First-principles data

BiGe₂SbTe₅ [Cm, No. 8], (010) surface plane, 12.1-Å-thick slab
functional: HSE06@PBE
ionization potential: 4.84 eV

HfN₂Zr [P4/mmm, No. 123], boron atom occupying a nitrogen lattice site (next to 2 Hf and 4 Zr), substitution level 1/16
functional: r2SCAN+rVV10
DOS near EF (about ±0.4 eV): 0.296 states/eV per atom

GaInN₂ [Pmc2₁, No. 26], (010) surface plane, 5.9-Å-thick slab
functional: HSE06@PBE
electron affinity (EA): 4.25 eV

ferroelectric orthorhombic O₂Zr, (100) surface plane, 10.6-Å-thick slab
functional: LDA
remark: doubtful: it includes the strain energy of another functional's geometry
γ_surf: 1.89 J/m^2
expt.: O2Zr (monoclinic, P21/c): mean surface energy 3.4 J/m² (surface enthalpy, anhydrous surface, averaged over facets, calorimetry on nanoparticles)